Computed values

a Si vacancy near the interface of nitrided SiO2 on the polar faces of 4H-SiC, 5.8 Å into the 4H-SiC from interface 1, the Si face, (0001), of 4H-SiC against nitrided SiO2, at a site bonded to 4 C by hybrid DFT (HSE06) (remark: one site in one model; the defect moves or rebonds away from this site; this method missed its lab check) => thermodynamic transition level ε(0/-1) relative to the 4H-SiC valence band maximum 2.09 eV, 0/-1 ionization level below the CBM of 4H-SiC 1.04 eV, thermodynamic transition level ε(0/-1) relative to the valence band maximum of amorphous SiO2 4.59 eV, depth of the (0/-1) defect level below the conduction band edge of amorphous SiO2 2.89 eV